Within HSE06 on r²SCAN geometries, an O atom (bonded to 3 In and 1 Ga; 2.81 Å from the defect) at an O vacancy holding two H (charge 0; as two H on metals; the missing O was bonded to 2 In and 1 Zn; nearest metals In at 2.0 Å, In at 2.4 Å, Zn at 3.2 Å, Ga at 3.3 Å and Ga at 3.6 Å) in non-crystalline InGaZnO4 (remark: such values missed their lab check; a learned potential made the glass; the sign means little, as η is near 1) is found to have a ¹⁷O quadrupolar coupling constant C_Q of 2.53 MHz.